Calculated properties

At the r2SCAN+rVV10 level, Cl4GdLi [I41/a] shows a calculated density of 3.75 g/cm³, a formation energy ΔEcp relative to the most competing phases of 10 meV per atom and an atomization energy per atom of 4.35 eV atom⁻¹.